Q: What does r²SCAN+rVV10 give for a Si dangling bond (backed by two Si and one O) near the interface of SiO2 on Si(001) under 1.5% biaxial compression (0.7 Å into the Si from interface 2, total charge 0, reaction: Si• + H2 → Si-H + H) (remark: one path at one site in one model; the released atom ends up bonded, not free; the same calculation in HSE06 missed its lab check)?
A: The energy change from the isolated neutral dangling bond and gaseous H$_{2}$ to the initial state is 0.45 eV, the ΔE$_{TS}$ vs. DB⁰ + H$_{2}$(g) is 0.84 eV and the relative energy of the final state (zero: separated neutral dangling bond and H$_{2}$ gas molecule) is 0.43 eV.

Q: What does r2SCAN give for an unsaturated bond on a Ge atom bonded to three other Ge atoms, close to the interface of GeO$_{2}$ on Ge(111) (1.0 Å into the Ge from interface 1, total charge 0, reaction: Ge• + H2 → Ge-H + H) (remark: one path at one site in one model; the released atom ends up bonded, not free; may include a change elsewhere in the stack; the reactants have a lower arrangement; not checked against measurements)?
A: The energy change from the isolated neutral dangling bond and gaseous H$_{2}$ to the initial state is 0.42 eV.